First-principles data

monoclinic Y3CoGa3 (space group C2/m, no. 12)
functional: r2SCAN
volume: 22 Å³ per atom